Simulation summary

With GGA-PBEsol, we obtain for Li2MgGeSe3S (space group P1, no. 1) a longitudinal sound speed in the polycrystalline material of 3.972 km s⁻¹, an aggregate shear-wave velocity VS of 1.989 km s⁻¹ and a θD from the mean sound velocity of 233.1 K.
With HISS, we obtain for Ga5N4As (space group Imm2) an atomic volume of 13 Å3/atom.